Simulation summary

| Crystal | Space group | System | Functional | Remark | Result |
|---|---|---|---|---|---|
| GB self-diffusion in hcp Ru (along the (20-21)[1-210] symmetric tilt GB) | - | - | DFT (PBEsol) | the same calculation in r2SCAN missed its lab check | formation energy of the Ru vacancy 2.01 eV; formation energy of the Ru self-interstitial 5.04 eV |
| HfO2 | Pca21 | Mg on Hf's site next to a vacancy of O, in its lowest form at each charge | hybrid DFT (HSE06) | not checked against measurements | lowest principal value of the elastic dipole (positive if it expands the crystal) (charge -2, Fermi level at the valence band top) -5.1 eV; middle principal value of the elastic dipole (positive if it expands the crystal) (charge -2, Fermi level at the valence band top) -1.9 eV; highest principal value of the elastic dipole (positive if it expands the crystal) (charge -2, Fermi level at the valence band top) 4.2 eV |
| layered hexagonal phase of GaN containing magnesium at 4.17% and niobium at 2.08% of the cation sites, constrained to stay flat | - | zero stress, one Ga45Mg2NbN48 special quasirandom structure (SQS) | r²SCAN+rVV10 | - | effective coordination number of Ga 3.5; mean bond length of Ga 1.941 Å; effective coordination number of Mg 4.0; mean bond length of Mg 2.063 Å; effective coordination number of Nb 4.0; mean bond length of Nb 1.972 Å |
| nitrided SiO2 on 4H-SiC(11-20) | - | N atom (bonded to 3 Si at 1.70 to 1.81 Å; 1.7 Å from the defect's centre; 0.9 Å into the 4H-SiC from the interface) at a Si dangling bond (backed by two C and one N) (charge +1; 0.9 Å into the 4H-SiC from the interface) in a stack | HSE06 ΔSCF | atoms' shifts narrowly missed their lab check; one small model of the interface | core-level N 1s binding-energy shift (relative to the same atom without the defect) 1.11 eV |
| the aqueous cleavage of the Si-C bond of SiF3-CH3 (a cluster model of a low-k organosilicate) by OH⁻ | - | 4 further explicit waters, etchant at 1 mol/L, associative path | LC-ωPBE-D3(BJ)/SMD//B3LYP-D4 | this method missed its lab check | Gibbs energy barrier at 25 °C (largest rise from the reactants or any minimum reached first) 133.2 kJ/mol; log10 of the Eyring rate per bond in s⁻¹ (25 °C, 1 mol/L of etchant) -10.5 |
| reaction AlH3(N(CH3)3)* → AlH3* + N(CH3)3* on Ir(111) precovered with 11.6 F per nm² | - | simulation cell of 1.03 nm² in the surface plane | rev-vdW-DF2 | this method missed its lab check on clean surfaces' barriers; only an estimate, as no saddle converged; the clean surface's value is doubtful | energy of the transition state less that on the clean surface, both relative to the gas -1.10 eV |
| wurtzite AlN with Ca on 25% of the cation sites and Hf on 25% of the cation sites | - | stress-free, one quasi-random Al24Ca12Hf12N48 cell | r²SCAN+rVV10 | this method missed its lab check | optical permittivity perpendicular to c 5.19; optical permittivity along c 5.40 |
| gas-phase dissociative electron attachment e⁻ + GaMe2(OMe) → GaMe(OMe) + CH3⁻ | - | - | PBE0-D3(BJ)//ωB97X-D3(BJ) | not checked against measurements | thermochemical threshold energy at 0 K 3.15 eV |
| electron-impact fragmentation of BiH2 gas into the cation BiH⁺ and the atomic anion H⁻ | - | - | B2GP-PLYP-D3(BJ)//ωB97X-D3(BJ) | not checked against measurements | thermochemical threshold energy at 0 K 9.56 eV |
| aluminum nitride (AlN) | P6_3mc | WZ structure, constant hydrostatic P = 4 GPa | RPBE | - | lattice constant a 3.126 Å; lattice constant c 5.006 Å |
| P in place of one Ni atom in the top plane of the ferromagnetic Ni(111) surface | - | - | BEEF-vdW on rescaled rev-vdW-DF2 geometries | the same calculation in rev-vdW-DF2 missed its lab check on pure metals | substitution energy (P taken from gaseous PH3 minus 3/2 H2, Ni returned to ferromagnetic solid Ni) -1.80 eV; segregation energy (from the like site 4.0 Å deep, negative if this site is favored) -0.79 eV |
| bare a-InGaZnO4 surface | - | surface Ga atom (bonded to 3 O, and to Cl of the adsorbate; 1.9 Å below the adsorbate-free surface's top heavy atom) beside reacted SiH2Cl2 (split into ClH2Si (on O and Zn) and Cl (on Ga)), adsorbate coverage of 0.86 per nm² | r²SCAN on r²SCAN+rVV10 geometries | one small patch, and a learned potential made the glass; other products may be lower | Bader charge of Ga (ground state) 1.79 e; Bader charge of Ga (with the core hole, counting its charge) 2.16 e |
| rutile-type TiO2–HfO2 superlattice with (110) interfaces | - | 3/1 cation-plane stacking, zero stress, Pm symmetry, ideal rutile axes a ≤ b | DFT (PBEsol) | the same calculation in PBEsol on the r2SCAN+rVV10 structure missed its lab check; the rutile cell can't hold a distortion that may lower it | optical permittivity along a 5.96; optical permittivity along b 5.96; optical permittivity along c 7.28 |
| ordered Ge0.25Si0.75 | P-4m2 | Ge-site K, ordered structure, atoms exchanged with the bulk elements | rev-vdW-DF2 with HSE06 band edges | not converged with the cell's size; not checked against measurements | formation energy with Fermi level in mid gap 4.09 eV; most stable charge with Fermi level in mid gap 1 e |
| clean tungsten (110) surface | - | NH3 adsorbed on a full inhibitor layer of aniline (bound by aniline → C6H6N* + ½ H2; 2.0 per nm²), lateral cell area: 1.48 nm² | r²SCAN+rVV10 | this method missed its lab check on layers' densities and losses; the reference surface relaxed to a lower form | molecular adsorption energy (negative if bound) -0.77 eV |
| L12 TaIr3 | Pm-3m | relaxed using the r2SCAN functional | LAK + Boltzmann transport with a constant mean free path | the same calculation in r2SCAN missed its lab check | ordinary weak-field Hall coefficient at 295 K (negative if electron-like) 0.337 ×10⁻¹⁰ m³/C |
| MgO | Fm-3m | C on O's site, in its lowest form at each charge | hybrid DFT (HSE06) | the supercell may bias an open shell's anisotropy; not checked against measurements | slope of the formation energy with tensile biaxial strain in the (001) plane (charge 0) -97 meV/%; slope of the formation energy with tensile strain under uniaxial stress along [110] (charge 0, minimum over orientations) -71 meV/%; slope of the formation energy with tensile strain under uniaxial stress along [110] (charge 0, maximum over orientations) -21 meV/% |
| the reaction 3 Ir(C2H4)2Cp(g) + 5 SiH3N(CH3)2(g) → Ir3Si5(s) + 3 CpH(g) + 17/2 C2H4(g) + 5 HCN(g) + 27/2 H2(g) | - | - | rev-vdW-DF2 | this method missed its lab check, putting depositions too far uphill | electronic reaction energy 7.78 eV; reaction free energy with each gas at 1 bar (200 °C) -8.79 eV; reaction free energy with each gas at 1 bar (300 °C) -11.72 eV; reaction free energy with each gas at 1 bar (400 °C) -14.65 eV |
| gas-phase dissociative electron attachment e⁻ + SnH(OMe)3 → SnH(OMe)2⁻ + OCH3 | - | - | ωB97M-V//ωB97X-D3(BJ) | not checked against measurements | thermochemical threshold energy at 0 K 0.63 eV |
| lone tungsten adatom on suspended monolayer 1H-MoSe2 with one Mo and three of its coordinating Se atoms missing, cut from the upper surface | - | - | rev-vdW-DF2 on r²SCAN+rVV10 geometries | not checked against measurements; assumes that the spin changes freely; leaving the opening costs more | barrier to pass through the sheet from where it lands (from above) 2.25 eV; barrier to pass through the sheet from where it lands (from below) 2.53 eV |
| wurtzite BeO | P63mc | N on O's site next to a vacancy of O, in the lowest form on its migration path | DFT (PBEsol) | a rival form or path lies close; not checked against measurements | relaxation volume (charge +1, Fermi level at the valence band top) 6.7 Å³; relaxation volume (charge +1, Fermi level at the conduction band bottom) 14.4 Å³ |
| an interstitial O2 molecule in amorphous In-Ga-Zn oxide (In:Ga:Zn = 1:3:2) | - | at a site beside a void where it rests at charge 0 as a triplet O2 molecule, with O bonded to no metal, and O bonded to no metal | DFT (r2SCAN) | a learned potential made the glass; not checked against measurements, and a related check on crystals missed; one site in one model | effective correlation energy U 0.17 eV |
| gas-phase reaction Ru(CO)4(OH2) → Ru(CO)4 + H2O | - | - | ωB97M-V//PBE0-D3(BJ) | this method missed its lab check | bond dissociation enthalpy at 298 K 33.1 kJ/mol; Gibbs energy of reaction at 298 K and 1 bar -6 kJ/mol; Gibbs energy of reaction at 500 K and 1 bar -34 kJ/mol; Gibbs energy of reaction at 700 K and 1 bar -60 kJ/mol |
| TiN(001)/m-HfO2(010)/TiN(001) (+3.7 O/nm²) | - | Hf atom (bonded to 5 O at 1.99 to 2.19 Å and 1 F at 2.02 Å; bonded to the added F; 3.6 Å into the monoclinic HfO2(010) from the electrode's outer plane) at interstitial F (2.6 Å into the monoclinic HfO2(010) from the electrode's outer plane) in a stack | PBEsol ΔSCF on r²SCAN geometries | atoms' shifts narrowly missed their lab check; one small model of the interface; includes a wider rearrangement of the stack; the shift's zero is unsure by a few tenths of an eV; the frozen core made Hf's shifts 21% too large in test molecules | core-level Hf 4f binding-energy shift (relative to the mean line 3 to 5.5 Å from the metal in the monoclinic HfO2(010) without the defect) -0.41 eV; initial-state part of the Hf 4f shift (relative to the mean line 3 to 5.5 Å from the metal in the monoclinic HfO2(010) without the defect) -0.59 eV; final-state (screening) part of the Hf 4f shift (relative to the mean line 3 to 5.5 Å from the metal in the monoclinic HfO2(010) without the defect) 0.18 eV |